Simulation summary

When FePdPb4 [I422] is calculated with DFT (PBEsol), the mean atomic volume is 22 Å3/atom.
We ran PBE+D4 on the (0001) surface of hexagonal La2O3 [P-3m1] (6.2 Å film) and found that its valence band maximum below the vacuum level is 5.6 eV.